wurtzite GaN alloyed with Li and Ta at 16.7% and 16.7% of the cation sites, respectively, zero external stress, random alloy modelled by one Ga32Li8Ta8N48 SQS, no domain walls by LDA (remark: not checked against measurements; the gap is narrow, which makes responses unsure; functionals disagree widely) => piezoelectric tensor element e33 1.47 C/m²
the aqueous cleavage of the Ge-Si bond of GeH(SiH3)2-SiH3 (a cluster model of SiGe) by HF2⁻ with NH4⁺, 3 further explicit waters, etchant at 1 mol/L, its parts already together, direct path with no adduct by LC-ωPBE-D3(BJ)/SMD//B3LYP-D4 (remark: this method missed its lab check; ωB97M-V's barriers for Ge and SiGe are far above those from measured etch rates) => Gibbs energy of activation at 25 °C taken as the largest increase from the reactants or any preceding minimum 186.0 kJ/mol, log10 of the per-bond transition state theory rate in s⁻¹ at 25 °C with 1 M preformed etchant complex -19.8
amorphous gallium-zinc oxide (2:1 Ga:Zn), Ga atom (bonded to 4 O at 1.85 to 1.90 Å), undefected host, quenched structure no. 8 by r²SCAN with semicore states (remark: such values missed their lab check; a learned potential made the glass) => C_Q (e²qQ/h) of ⁷¹Ga -18.0 MHz
a Ge dangling bond (backed by three Ge) with added F near the interface of GeO2 on Ge(001), 0.8 Å into the Ge from interface 1 by HSE (remark: one site in one model; the site was built around H, so may be tight; a lower structure may be missing; not checked against measurements) => energy of the passivation reaction with respect to free F2 molecules, for a Fermi level at the center of the Ge bandgap (negative values exothermic) -3.23 eV, reaction energy ΔE of defect + HF → passivated defect + 1/2 H2 (Fermi level at Ge midgap, negative when exothermic) -0.33 eV
silicon segregated at the Ir(111)∥Ti(0001) coincidence interface, 1.02 nm² of interface per solute atom, supercell with 16:13 surface cells, rotation angle 13.9°, in-plane strains in Ti of 2.7% and 2.7% by RPBE (remark: the same calculation in r2SCAN missed its lab check; an idealized interface, with no sites tried inside the Ti; the interface's composition is only metastable; a lower structure may exist; the conductor would break within itself first) => ΔW_sep per solute atom (Rice-Wang), solute on the Ti fracture surface, negative for embrittlement 0.16 eV
baddeleyite-type HfO2, Nb at the Hf position neighboring S at the O position (Nb_Hf–S_O), charge 0, spin 1/2, on the O site with 3 Hf at a mean 2.08 Å, about C1 symmetry, nucleus: S with 1 Nb at 2.31 Å and 2 Hf at 2.38 to 2.53 Å, part of the defect, 2.31 Å from the atom with the most spin by DD-PBE0 on HSE06 geometries (remark: the isotropic part lacks core polarization) => ³³S hfcc a_iso -5.81 MHz, uniaxial hyperfine constant (A∥ − a)/2 of sulfur-33 1.78 MHz
shorted capacitor of polar (Pca21) Hf0.5Zr0.5O2 (001) on Ti-ended TiN(111) and under RuAl(110), 8 cation planes thick, ordered alloy, rock-salt TiN and CsCl-type RuAl strained to fit the film, abrupt single-domain model, polarization counted from cubic fluorite, polarized toward the top interface by HSE06 band edges on the r²SCAN+rVV10 line-up (remark: this method missed its lab check) => electron Schottky barrier height with polarization pointing away from the interface 1.45 eV, n-type Schottky barrier with polarisation pointing towards the interface 2.26 eV, φ_Bp at the interface where P points from the electrode into the film 4.35 eV, hole injection barrier at the electrode to which the polarization points 3.53 eV
AlCTa2 (space group P63/mmc), vacancy-mediated migration of Y, from substitutional Y on the Al sublattice plus an Al vacancy, the most stable pair having Y on an Ta site by RPBE on r²SCAN geometries (remark: not checked against measurements; an upper bound; activation energies built on it missed their lab check) => migration barrier within the (001) plane 1.14 eV, peak energy of the highest impurity–vacancy exchange step, measured from the most strongly bound impurity–vacancy pair 0.97 eV
bulk InSb (F-43m) in which 1.56% of the indium sites are occupied by magnesium (impurity density 2.3×10²⁰ cm⁻³), ordered array of charge-neutral dopants, undoped lattice constants from r2SCAN+rVV10 by r²SCAN (remark: not checked against measurements) => average relative lattice constant change expected on relaxing the supercell -0.039 %, linear lattice strain per unit dopant concentration -1.75 Å^3, computed bandgap shift caused solely by the dopants' lattice strain 0.007 eV
clean rutile SnO2(110), ordered monolayer of C6H6O (R-OH → RO* + H*, R = phenyl, H* on a surface anion) by BEEF-vdW on rev-vdW-DF2 geometries (remark: not checked against measurements; sensitive to the slab's thickness; a small difference, which magnifies errors) => ΔE_rxn per additional molecule for a coverage change from 2.33 to 3.11 nm⁻² (exothermic if negative) -1.0 eV, ΔE_rxn per additional molecule for a coverage change from 3.11 to 4.66 nm⁻² (exothermic if negative) -0.5 eV
single adatom of Nb on a one-layer-thick WS2 sheet, unreacted with the surface by GGA-PBEsol (remark: the same calculation in r2SCAN+rVV10 missed its lab check; the intact adatom is only metastable; the program warned about an electronic state) => energy gain on adsorption of an isolated atom, E(slab) + E(free atom) − E(adatom/slab) 2.68 eV
SiH3CH3 adsorbed on Co/Si-terminated CoSi(100) precovered with 6.8 CH3 per nm², 1.17 nm² cell by r²SCAN+rVV10//rev-vdW-DF2 (remark: the same calculation in rev-vdW-DF2 missed its lab check on clean surfaces; the slab's lower magnetic state isn't used) => adsorption energy E_ads (negative = bound) -0.58 eV
[Ag(C5H7O2)(H2O)2] = [Ag(C5H7O2)(OH)]⁻ + H2O + H⁺ in water, ligand, in any protonation state: acetylacetonate by PBE0-D3(BJ)/SMD//B3LYP-D4 with 12 explicit outer waters (remark: the same calculation in ωB97M-V/SMD missed its lab check; the method's mean absolute error on like measurements is 2.2 log units) => acidity constant pK_a at 25 °C 8.6
amorphous InGaZnO4 with an amorphous SiO2 overlayer (model #2), O atom (bonded to 1 H at 0.97 Å, 2 Zn at 1.97 to 2.00 Å and 1 In at 2.44 Å; bonded to the added H; 1.1 Å into the amorphous InGaZnO4 from the interface) at an O vacancy with added H (charge +3; 0.3 Å into the amorphous InGaZnO4 from the interface) in a stack by PBEsol ΔSCF on HSE06 geometries (remark: atoms' shifts narrowly missed their lab check; one small model of the interface; includes a wider rearrangement of the stack; atoms move off their sites; the passivant doesn't stay bonded at the defect) => defect-induced shift in the O 1s binding energy of the same atom 3.14 eV, O 1s chemical shift due to initial-state effects, relative to the same atom in the defect-free system 2.43 eV, O 1s chemical shift due to final-state effects, relative to the same atom in the defect-free system 0.71 eV
Th diffusion along the coincidence interface of Ir(111) with Ti-terminated TiN(111), matched at 16:13 surface cells, rotated by 13.9°, TiN strained by 0.8% and 0.8% by r²SCAN (remark: this method missed its lab check; an idealized interface) => energy barrier for migration along [-101] of the pair formed by Th on an Ir site and an Ir vacancy 2.66 eV, energy barrier for migration along [1-21] of the pair formed by Th on an Ir site and an Ir vacancy 2.66 eV
antiparallel bilayer of CdI2-type ZnBr2 on SnSe2 in AbC CbA stacking, stacking listed bottom to top, anions in uppercase, layers strained to a common in-plane lattice constant by r²SCAN+rVV10 (remark: not checked against measurements) => stacking energy ΔE_stack relative to the AbC AcB registry 63.08 meV per unit cell, interlayer distance between facing atomic planes 3.888 angstrom, potential step ΔV (upper minus lower vacuum) 39.9 mV
dissociation of adsorbed AlClI2 into AlClI* and I* on Al-terminated Ni2Al3(10-11) by rev-vdW-DF2 => length of the breaking Al-I bond in the transition state 3.61 angstrom, abs(ν_imag) at the TS, rigid slab 51 1/cm, total net Bader charge of the adsorbed species in the TS geometry -1.38 e, ZPE difference between transition state and initial state -0.01 eV
reaction Ir(MeCp)(chd)* → Ir(chd)* + (MeCp)* on Ir(211) precovered with 5.5 H per nm², 1.82 nm² cell, chd: 1,3-cyclohexadiene by RPBE//rev-vdW-DF2 => E_a,app (from the gas-phase reactant) -0.22 eV
chd adsorbed on Mo(110) precovered with 1.8 CH2CHCHCH2 per nm², 1.12 nm² cell, chd: 1,3-cyclohexadiene by rev-vdW-DF2 (remark: the layer has a lower arrangement that the search missed) => closest C(ads)–Mo(surf) contact 2.15 angstrom, closest H(ads)–Mo(surf) contact 1.95 angstrom, longest carbon-carbon bond length in the adsorbate 1.53 angstrom, intramolecular C–H bond length of the adsorbed species 1.17 angstrom
gaseous ReO(OH), name: hydroxooxorhenium by G0W0@ωB97X-D3(BJ)//ωB97X-D3(BJ) (remark: not checked against measurements) => binding energy of occupied level 7, counted from the highest, with levels of like energy grouped 14.2 eV, binding energy of occupied level 8, counted from the highest, with levels of like energy grouped 14.4 eV, binding energy of occupied level 9, counted from the highest, with levels of like energy grouped 14.7 eV, binding energy of occupied level 10, counted from the highest, with levels of like energy grouped 18.9 eV, binding energy of occupied level 11, counted from the highest, with levels of like energy grouped 28.8 eV, binding energy of occupied level 12, counted from the highest, with levels of like energy grouped 31.8 eV
rutile TiO2 (space group P42/mnm), Ru on Ti's site, net spin 1 μB at charge -1 and 0 μB at charge -2 by HISS (remark: depends on the cell's size; this method missed its lab check) => transition level ε(-1/-2) measured from the VBM 3.45 eV, transition level ε(-1/-2) measured down from the CBM 0.71 eV
amorphous Si2N2O terminated with 1.7 NH2, 3.4 OH and 3.4 NH per nm², surface N atom (bonded to H and 3 Si; donating an H bond to O; 2.0 Å below the adsorbate-free surface's top heavy atom) beside intact adsorbed HfI4, areal coverage of 0.85 per square nanometer by r²SCAN ΔSCF on r²SCAN+rVV10 geometries (remark: its lab check passed, but had no case like this; one small patch, and a learned potential made the glass; the surface is metastable, as it has a lower form; a bond of the surface opens) => BE(N 1s) relative to E_vac of the surface prior to adsorption (single-line experimental calibration) 403.92 eV, N 1s CLS relative to the substrate component 1.72 eV, N 1s initial-state shift vs. the substrate line 1.64 eV, screening component of the substrate-referenced nitrogen 1s binding-energy shift 0.08 eV
bare Pt(111), Si atom (in Cl2Si; bonded to 2 Cl, and to 2 Pt of the surface) of reacted SiH2Cl2 (split into Cl2Si (on Pt) and 2 × H (on Pt)), coverage 0.94 per nm² by PBEsol ΔSCF on r²SCAN+rVV10 geometries (remark: not checked against measurements; other products may be lower) => Si 2p3/2 CLS (reference: Si bonded to 2 H and 2 Cl in SiH2Cl2 gas, adsorbate-free surface WF added) -2.10 eV
reaction Pt(CH3)2(CO)2* → Pt(CH3)(CO)2* + CH3* on Si-terminated PtSi(011) (axes b < a < c) precovered with 3.8 CH3 per nm², supercell area of 1.58 nm² by RPBE//rev-vdW-DF2 (remark: the reactant is unbound in this method, so this means little) => activation barrier relative to the adsorbed reactant 0.53 eV
beta-Si3N4 (space group P63/m), Mg on Si's site next to Ti on Si's site, charge -1, spin 1/2, about C1 symmetry, nucleus: N with 3 Si at 1.73 to 1.77 Å, 2.85 Å from the atom with the most spin by PBEsol on HSE06 geometries => isotropic part of the nitrogen-14 hyperfine tensor 3.72 MHz, ¹⁴N dipolar HFCC A_dip (A∥ = A_iso + 2A_dip) 4.87 MHz, ¹⁴N quadrupole coupling constant e²qQ/h -1.36 MHz, site spin magnetisation (Voronoi-cell integration) 0.092 electrons
ordered Ga0.875Al0.125As (space group F-43m), Bi at the Ga position (Bi_Ga), ordered-alloy cell, site 4a, As coordination number 4, mean interatomic distance to these As atoms 2.46 Å by HSE (remark: unreliable, as a larger cell changes the relaxation energy greatly) => E_rel (h⁺ capture at q = 0) 0.17 eV, mean phonon energy E_ph for capture of a hole by the 0 charge state 21 meV
amorphous indium-zinc oxide (1:5 In:Zn), O atom (of a hydroxyl; neighbours Zn at 1.99 Å (which has 4 O), Zn at 2.04 Å (4 O), Zn at 2.07 Å (5 O); H at 0.999 Å; 1.0 Å from the defect) at interstitial H (charge +1; as a hydroxyl; nearest metals Zn at 2.3 Å, Zn at 2.4 Å, Zn at 2.6 Å, Zn at 2.7 Å and Zn at 2.8 Å) by HSE06 on r²SCAN geometries (remark: such values missed their lab check; a learned potential made the glass; includes a lasting rearrangement of the glass) => ¹⁷O quadrupolar coupling constant C_Q -4.39 MHz, asymmetry parameter η of the electric field gradient tensor 0.23
Ga_Nb substitutional defect in amorphous Ni60Nb40, mean of the per-site values by RPBE on r²SCAN geometries (remark: not checked against measurements; a learned potential made the glass; only 1 site gave a value; sites were chosen for an easy hop of the host's atom) => vacancy binding energy, E_b, with a neighbouring Nb vacancy (positive if attractive) -0.11 eV, energy barrier for hopping into an adjacent Nb vacancy 0.27 eV
H/Ge(110) (H-capped everywhere but the reacting site), gain peak (mostly the symmetric stretch of H bonded to B and Ge) in the infrared difference spectrum (after less before, reacting groups only, field normal to the surface, 20 cm-1 line width) of the step B2H6(g) → BH3* + BH3(g) (at two bonded surface atoms (bare Ge and bare Ge)), 1.4 nm² surface cell by r²SCAN+rVV10 (remark: the product may have lower forms) => ω_harm 1579 1/cm
polar orthorhombic Hf0.5Zr0.5O2 (Pca2₁) with N on 3.12% of anion sites, charge-compensated by vacancies on 1.56% of O sites, film orientation (001), biaxial strain 0%, one Hf16Zr16O61N2 SQS, switching path: uniform, via Pbcm, oxygen through the cation planes by r²SCAN+rVV10 => mean anion displacement relative to the cations 0.708 angstrom, Z* of an anion averaged over its travel -2.02 e
amorphous InGaZnO_x (In/Ga/Zn molar ratio 2/1/2), O atom (of those within 4 Å) whose 1s level changes most at an O vacancy (charge +2) by r²SCAN with half a core hole (remark: such values missed their lab check; a learned potential made the glass; some sites include a lasting rearrangement of the glass) => SD (1σ) of the shift in O K-edge XANES centroid energy over 31 sites 0.30 eV, 3-site average of the K-edge NEXAFS centroid shift for O bonded to 2 In and 1 Ga, with respect to the same atom in the defect-free cell -0.01 eV, averaged shift in the mean absorption energy of the O K edge relative to the same atom without the defect, 5 sites bonded to 2 In, 1 Ga and 1 Zn -0.31 eV, 3-site average of the K-edge NEXAFS centroid shift for O bonded to 2 In and 2 Zn, with respect to the same atom in the defect-free cell -0.24 eV, 3-site average of the K-edge NEXAFS centroid shift for O bonded to 3 In and 1 Zn, with respect to the same atom in the defect-free cell -0.20 eV, averaged shift in the mean absorption energy of the O K edge relative to the same atom without the defect, 4 sites bonded to 1 In, 1 Ga and 1 Zn 0.16 eV
In2O3 (Ia-3) with I on 2.08% of the O sites (9.5×10²⁰ cm⁻³), periodic array of neutral dopants, at the undoped r2SCAN lattice, no spin-orbit coupling by r²SCAN (remark: the same calculation in HSE06 missed its lab check) => ε_F − ε_v 2.901 eV, optical band gap widening 1.268 eV, optical effective mass of electrons m*_opt 0.393 m_e, ħω_p 1.83 eV